Calculated properties

| Compound | System | Theory | Remark | Result |
|---|---|---|---|---|
| fluorinated monoclinic HfO2(-111), with 18.3 F per nm² | N atom (bonded to 2 C and Zr; one of 2 alike) of intact adsorbed ZrCp(NMe2)3, coverage 0.76 per nm² | r2SCAN ΔSCF on r2SCAN+rVV10 geometries | not checked against measurements; the surface is metastable, as it has a lower form; partly dissociated, with a bond stretched by over 18%; a bond of the surface opens | N 1s core-level shift (CLS) vs. gas-phase CpZr(NMe2)3 N bonded to 2 C and Zr, mean of 3 alike atoms 1.53 eV; initial-state part of the N 1s shift (relative to N bonded to 2 C and Zr in gaseous ZrCp(NMe2)3, a mean over 3 such atoms) 2.28 eV; final-state (screening) part of the N 1s shift (relative to N bonded to 2 C and Zr in gaseous ZrCp(NMe2)3, a mean over 3 such atoms) -0.75 eV |
| F-terminated amorphous SiO₂ (4.1 F nm⁻²) | N atom (bonded to C and N) of intact adsorbed 1,2,4-triazole, coverage = 0.69/nm2 | HSE06 ΔSCF on r2SCAN+rVV10 geometries | not checked against measurements; one small patch, and a learned potential made the glass; the surface is metastable, as it has a lower form | core-level N 1s binding-energy shift (relative to N bonded to C and N in gaseous triazole) 0.94 eV |